Simulation summary

Formula; Case; Functional; d(H_ads–Mo_surf), shortest [angstrom]; z(Mo, precursor) − z(top heavy atom, undisturbed layer) [angstrom]; net QTAIM (Bader) charge of the adsorbed species [e]
clean Mo(110); "bis(tert-butylimido)bis(dimethylamido)molybdenum adsorbed on a full inhibitor layer of 3-hexyne (bound by hexyne → C6H9* + ½ H2; 3.3 per nm²), less one molecule per cell,, 1.54 nm² periodic slab model"; r2SCAN+rVV10; 2.67; 2.4; -0.02